Computed values

Within MACE-MPA-0 (machine-learned potential), platinum palladium silicide (PtPdSi) (space group I4̄m2, tetragonal) (remark: doubtful; without LO-TO splitting) is found to have a top optical phonon of 296 cm⁻¹.

Fe substituting for Cu (16-fold site) in LuCu5 (space group F-43m) (1 in 20) was studied in r2SCAN meta-GGA, where its substitution energy equals 1.1 eV.